{"compound": "bare amorphous HfO2", "system": "reaction [C6H6N]* + Ru(tmm)(CO)3 → [C6H6N]Ru(tmm)(CO)2* + CO (Ru(tmm)(CO)3 = tricarbonyl(trimethylenemethane)ruthenium) at a full inhibitor layer of aniline (bound by aniline → C6H6N* + H*; 1.7 per nm²), less one molecule per cell,, 1.19 nm² cell", "method": "ωB97M-V//r2SCAN+rVV10", "remark": "not checked against measurements; one patch of a glass that a learned potential made; the reference layer relaxed to a lower form", "reaction energy from the separated reactants to the adsorbed products [eV]": -0.50, "ΔE_rxn (separated reactants → separated products) [eV]": -0.25}